DFT results

DFT-HSE06 run on Tl2HfCl2Br4 [C2/m, monoclinic] finished: computed smallest direct gap = 4.287 eV
DFT-PBEsol run on ordered PbSe0.8Te0.2 [C2/m, monoclinic], under uniaxial strain of +0.75% in the [001] direction finished: cell volume per atom = 29 Å3/atom
SevenNet-l3i5 (machine-learned potential) run on NbTaV [Imma, orthorhombic] (remark: without LO-TO splitting) finished: highest Γ-point phonon frequency = 282 cm⁻¹
DFT-HSE06 run on InAl2NAs2 [Cm, monoclinic], pressurized to 4 GPa finished: density of electronic states g(E) within roughly 0.2 eV on either side of the Fermi level = 0.020 states/eV per atom